When Na3MnCl5 [I4/mcm] is calculated with r2SCAN, the magnetization M is 0.56 μB/atom.

When cubic Hf3Fe [Pm-3n] is calculated with HISS (remark: not the ground state), the magnetization M is 0.19 μB/atom.

When rhombohedral ZrAlFe3Co [R3m] is calculated with PBEsol (remark: not the ground state), the magnetization M is 0.00 μB/atom.

When Sc2MnCuSn4 [Amm2] is calculated with r2SCAN, the magnetization M is 0.32 μB/atom.

We ran r2SCAN on monoclinic Mo4Rh8Co3Ni [Cm] (+2% biaxial strain parallel to (010)) and found that its magnetization M is 0.28 μB/atom.

We ran LDA on trigonal Ce2STeH2 [P-3m1] and found that its magnetization M is 0.31 μB/atom.

When tetragonal CaMnRuSi2 [I-4m2] (parallel magnetic moments) is calculated with LDA, the magnetization M is 0.43 μB/atom.

We ran PBEsol on TaVO4 [Pmn21] (on the lattice of TaNbO4) and found that its magnetization M is 0.31 μB/atom.

We ran SCAN on trigonal Mn2Al2Si [P-3m1] and found that its magnetization M is 0.97 μB/atom.

When Au2Co2TeO6 [C2/m] is calculated with MS2, the magnetization M is 0.55 μB/atom.

When orthorhombic Gd2B3C2 [Cmmm] (+1.5% strain along [001], no Poisson relaxation) is calculated with r2SCAN, the magnetization M is 2.07 μB/atom.

When orthorhombic NbFeIrNi [Pmmm] (parallel magnetic moments) is calculated with MS0, the magnetization M is 0.38 μB/atom.

We ran PBEsol+SOC on cubic CoV [Pm-3m] (-1% uniaxial strain parallel to [110]) and found that its magnetization M is 0.91 μB/atom.

We ran r2SCAN on rhombohedral CoMnF6 [R-3] and found that its magnetization M is 0.00 μB/atom.

We ran WC on tetragonal Zr4Cr2IrRh [P4/mmm] (fixed Nb4Cr2IrRh cell) and found that its magnetization M is 0.08 μB/atom.

When trigonal HfPtVS6 [P312] is calculated with r²SCAN+rVV10, the magnetization M is 0.11 μB/atom.